Calculated properties

Q: What does DFT (PBEsol) give for rhombohedral Cr-Be-Al compound CrBe4Al (No. 160)?
A: The ρ_calc is 3.41 g cm⁻³ and the density of states at the Fermi level is 0.38 per eV per atom.

Q: What does r2SCAN meta-GGA give for Mn2NiBi2 (P-4m2)?
A: The ρ_calc is 9.16 g cm⁻³, the cohesive energy is 3.18 eV atom⁻¹ and the density of states at the Fermi level is 0.315 per eV per atom.